Calculated properties

MgCd<sub>3</sub>Zn<sub>3</sub>Te<sub>7</sub> (R3m, rhombohedral)
functional: r2SCAN meta-GGA
remark: without LO-TO splitting
ω<sub>max</sub>(Γ): 280 cm^-1

AgCuF<sub>6</sub> (R-3, rhombohedral), -1.2% biaxial strain in the (11-20) plane
functional: SevenNet-0 (machine-learned potential)
remark: without LO-TO splitting
ω<sub>max</sub>(Γ): 408 cm^-1